Calculated properties

monoclinic SnGeTe2 (Cm) was studied in SevenNet-l3i5 (machine-learned potential), where its volume equals 30.8 Å3/atom.